First-principles data

r2SCAN meta-GGA predicts that NaCl-type CsF (-3% biaxial strain parallel to (001)) (remark: doubtful) has a ΔE vs. the undeformed cell of 11.47 meV per atom.

r2SCAN meta-GGA predicts that SiGe in P-6m2 (+1.2% biaxial strain parallel to (0001)) has a ΔE vs. the undeformed cell of 3.847 meV per atom and a mean in-plane stress (negative in compression) of 2.492 GPa.

GGA-PBE predicts that AlBN2 in R3m (-3% biaxial strain parallel to (11-20)) has a ΔE vs. the undeformed cell of 27.96 meV per atom and a mean in-plane stress (negative in compression) of -17.90 GPa.

optB88-vdW predicts that C in R-3m ((0001) biaxial strain, ε_∥ = -4.5%, ε_⊥ = 0) has a ΔE vs. the undeformed cell of 152.7 meV per atom and a mean in-plane stress (negative in compression) of -66.70 GPa.